Computed values

| formula | space group | system | method | remark | result |
|---|---|---|---|---|---|
| amorphous multicomponent oxide with In, Ga and Zn cations in a mole ratio of 1:4:1 | - | O atom (bonded to 2 In and 1 Ga at 1.87 to 2.15 Å), defect-free, quenched sample 5 | LAK on r²SCAN geometries | such values missed their lab check; a learned potential made the glass | quadrupole coupling C_Q of ¹⁷O 6.60 MHz |
| SiC | P63mc | 6H polytype, in shear on (0001) along [2-1-10], other stresses relaxed | DFT (PBEsol) | - | true shear stress (at 1.4% shear strain) 2.23 GPa; true shear stress (at 3.5% shear strain) 5.55 GPa; true shear stress (at 7% shear strain) 10.9 GPa; true shear stress (at 10.5% shear strain) 15.8 GPa; true shear stress (at 14% shear strain) 20.2 GPa; true shear stress (at 17.5% shear strain) 23.8 GPa |